First-principles data

We ran ωB97M-V/SMD//B3LYP-D4 on the aqueous cleavage of the Si-Si bond of Si(OSiH3)(SiH3)2-SiH3 (a cluster model of silicon under its native oxide) by OH⁻ (3 further explicit waters, etchant at 1 mol/L, associative path) (remark: this method missed its lab check) and found that its Gibbs energy of activation for TS1 measured from the separated reactants (Si-O formation and H transfer, 25 °C) is 30.5 kJ/mol and its G_rel of the second TS (Si–Si bond rupture, 25 °C, zero at the isolated reactants) is 19.8 kJ/mol.
When Ge-H bond cleavage in GeH2(SiH3)-H (SiGe cluster model) by aqueous NH2O⁻ (with 3 extra explicit water molecules and 1 M etchant, via an associative route) is calculated with r2SCAN-D4/SMD//B3LYP-D4 (remark: this method missed its lab check; in ωB97M-V/SMD it lies below a neighboring minimum, so is no barrier from that side), the relative Gibbs energy of TS1 (Ge-O formation, 25 °C, separated reactants taken as zero) is 80.4 kJ/mol.
We ran ωB97M-V/C-PCM//B3LYP-D4 on aqueous-phase scission of the Si-N linkage of the cluster Si(OH)3-N(SiH3)2 (model for Si3N4) by H2O2, keeping the O-O bond of H2O2 unbroken (with 3 extra explicit water molecules and 1 M etchant, via an associative route) (remark: this method missed its lab check; in ωB97M-V/SMD it lies below a neighboring minimum, so is no barrier from that side) and found that its Gibbs energy of activation for TS1 measured from the separated reactants (Si-O formation and H transfer, 25 °C) is 81.1 kJ/mol.
We ran ωB97M-V/C-PCM//B3LYP-D4 on the aqueous-phase Si-O bond breaking of the silylated oxide or low-k film cluster model Si(CH2Cl)(CH3)2-OSiH3 by HF (with 3 extra explicit water molecules and 1 M etchant, via an associative route) (remark: this method missed its lab check; in ωB97M-V/SMD it lies below a neighboring minimum, so is no barrier from that side) and found that its ΔG_TS1 vs. isolated reactants (Si–F bond making plus 2 H transfers, T = 25 °C) is 114.1 kJ/mol and its Gibbs free energy of TS2 (Si–O bond cleavage with 2 H transfers) relative to the separated reactants at 25 °C is 110.0 kJ/mol.
When the cleavage of the Ge–Ge bond in GeH2(GeH3)-GeH3 (Ge cluster model) by F⁻ in aqueous solution (4 more waters included explicitly, 1 mol dm⁻³ etchant, proceeds directly with no adduct) is calculated with ωB97M-V/C-PCM//B3LYP-D4 (remark: this method missed its lab check; no saddle was found, so a constrained structure stands in for it), the free energy of TS1 (forming Ge-F, breaking Ge-Ge) relative to isolated reactants at 25 °C is 138.9 kJ/mol and the ΔG‡(TS2) with respect to the separated reactants for Ge–O bond formation at 25 °C is 137.8 kJ/mol.